DFT results

According to HSE06, ScFeF6 (R-3) has a redshift of the HSE06 gap E_g upon FM alignment of the moments of 0.26 eV and a HSE06 energy gap of the FM spin configuration of 5.35 eV.
At the HSE06 level, FeLi2F6 (C2/m) shows a redshift of the HSE06 gap E_g upon FM alignment of the moments of 0.21 eV and a HSE06 energy gap of the FM spin configuration of 2.00 eV.
According to HSE06, sodium ferrite (Fd-3m) has a redshift of the HSE06 gap E_g upon FM alignment of the moments of 0.36 eV and a HSE06 energy gap of the FM spin configuration of 2.51 eV.
According to HSE06, ilmenite-type manganese metastannate has a redshift of the HSE06 gap E_g upon FM alignment of the moments of 0.27 eV and a HSE06 energy gap of the FM spin configuration of 2.18 eV.
At the HSE06 level, RbFeF3 (C2/c) shows a redshift of the HSE06 gap E_g upon FM alignment of the moments of 0.05 eV and a HSE06 energy gap of the FM spin configuration of 3.40 eV.
According to HSE06, NiUO4 (Imma) has a redshift of the HSE06 gap E_g upon FM alignment of the moments of 0.05 eV and a HSE06 energy gap of the FM spin configuration of 3.22 eV.
According to HSE06, Rb2MgCrF6 (P4/mmm) has a redshift of the HSE06 gap E_g upon FM alignment of the moments of 0.95 eV and a HSE06 energy gap of the FM spin configuration of 2.95 eV.
At the HSE06 level, Cr(SO4)F (I-4) shows a redshift of the HSE06 gap E_g upon FM alignment of the moments of 0.84 eV and a HSE06 energy gap of the FM spin configuration of 3.62 eV.
At the HSE06 level, spinel mercury chromite shows a redshift of the HSE06 gap E_g upon FM alignment of the moments of 0.30 eV and a HSE06 energy gap of the FM spin configuration of 2.42 eV.
According to HSE06, O3-NaCrO2 (R-3m) has a redshift of the HSE06 gap E_g upon FM alignment of the moments of 0.49 eV and a HSE06 energy gap of the FM spin configuration of 4.40 eV.
At the HSE06 level, Sr2NiUO6 (P21/c) shows a redshift of the HSE06 gap E_g upon FM alignment of the moments of 0.01 eV and a HSE06 energy gap of the FM spin configuration of 3.25 eV.
According to HSE06, MnLiF4 (P21/c) has a redshift of the HSE06 gap E_g upon FM alignment of the moments of 0.15 eV and a HSE06 energy gap of the FM spin configuration of 3.73 eV.
According to HSE06, elpasolite CrKCs2F6 has a redshift of the HSE06 gap E_g upon FM alignment of the moments of 0.04 eV and a HSE06 energy gap of the FM spin configuration of 5.95 eV.
At the HSE06 level, Mn2CaF6 (P-3m1) shows a redshift of the HSE06 gap E_g upon FM alignment of the moments of 0.57 eV and a HSE06 energy gap of the FM spin configuration of 5.23 eV.
According to HSE06, Cs2KFeF6 (Fm-3m) has a redshift of the HSE06 gap E_g upon FM alignment of the moments of 0.01 eV and a HSE06 energy gap of the FM spin configuration of 5.32 eV.
At the HSE06 level, alpha-dinickel orthosilicate shows a redshift of the HSE06 gap E_g upon FM alignment of the moments of 0.12 eV and a HSE06 energy gap of the FM spin configuration of 4.84 eV.
At the HSE06 level, Cs2LiFeF6 (P4/mmm) shows a redshift of the HSE06 gap E_g upon FM alignment of the moments of 0.29 eV and a HSE06 energy gap of the FM spin configuration of 4.56 eV.
According to HSE06, MnCs3F6 (I4/mmm) has a redshift of the HSE06 gap E_g upon FM alignment of the moments of 0.01 eV and a HSE06 energy gap of the FM spin configuration of 3.47 eV.
At the HSE06 level, FeK3F6 (I4/m) shows a redshift of the HSE06 gap E_g upon FM alignment of the moments of 0.06 eV and a HSE06 energy gap of the FM spin configuration of 5.32 eV.
According to HSE06, sodium ferric sulfate (C2/m) has a redshift of the HSE06 gap E_g upon FM alignment of the moments of 0.21 eV and a HSE06 energy gap of the FM spin configuration of 3.29 eV.
According to HSE06, Cr2RbF6 (P2/m) has a redshift of the HSE06 gap E_g upon FM alignment of the moments of 0.62 eV and a HSE06 energy gap of the FM spin configuration of 0.93 eV.
At the HSE06 level, FeCs2F4 (I4/mmm) shows a redshift of the HSE06 gap E_g upon FM alignment of the moments of 0.28 eV and a HSE06 energy gap of the FM spin configuration of 3.59 eV.
According to HSE06, CrOF (P42/m) has a redshift of the HSE06 gap E_g upon FM alignment of the moments of 0.08 eV and a HSE06 energy gap of the FM spin configuration of 3.33 eV.
According to HSE06, CrCsF3 (P4/mbm) has a redshift of the HSE06 gap E_g upon FM alignment of the moments of 0.74 eV and a HSE06 energy gap of the FM spin configuration of 3.59 eV.